Calculated properties

## reconstructed clean m-HfO2(001) surface, recoil ejection of O from the surface, kick along the outward normal to the O atom, which has 3 O-Hf bonds to the surface and lies 1.59 Å below the highest atom, 1.06 nm² cell at 0 K, one trajectory after a recoil of 12.32 eV
r²SCAN molecular dynamics results
greatest force pulling the O back: 5.34 eV/Å
rise of the O at the greatest force: 1.87 Å
angle of its flight from the normal (as the O comes clear): 39 degrees
kinetic energy of its lateral motion (as the O comes clear): 0.42 eV
kinetic energy of the slab (as the O comes clear): 0.79 eV
largest displacement in the slab (as the O comes clear): 0.38 Å

## clean α-MoO3(010) surface, recoil ejection of O from the surface, kick along the outward normal to the O atom, which has 2 O-Mo bonds to the surface and lies 1.95 Å below the highest atom, 1.29 nm² cell at 0 K, one trajectory after a recoil of 10.34 eV
r²SCAN molecular dynamics results
greatest force pulling the O back: 6.20 eV/Å
rise of the O at the greatest force: 1.43 Å
angle of its flight from the normal (as the O comes clear): 29 degrees
kinetic energy of its lateral motion (as the O comes clear): 0.13 eV
kinetic energy of the slab (as the O comes clear): 2.13 eV
largest displacement in the slab (as the O comes clear): 1.37 Å

## initially bare Al(110), then modified (added O: 4.4 per nm²), recoil ejection of O from the surface, kick along the outward normal to the O atom, which has 2 O-Al bonds to the surface and is outermost, 0.90 nm² cell at 0 K, one trajectory after a recoil of 10.63 eV
r²SCAN molecular dynamics results
greatest force pulling the O back: 5.91 eV/Å
rise of the O at the greatest force: 0.89 Å
angle of its flight from the normal (as the O comes clear): 34 degrees
kinetic energy of its lateral motion (as the O comes clear): 0.17 eV
kinetic energy of the slab (as the O comes clear): 0.40 eV
largest displacement in the slab (as the O comes clear): 1.44 Å